Computed values

Q: What does r²SCAN give for monoclinic Tb3Be2Ge4 (space group C2/m, #12) (remark: 4f moments left out)?
A: The net magnetic moment μ is 0.00 μB per atom.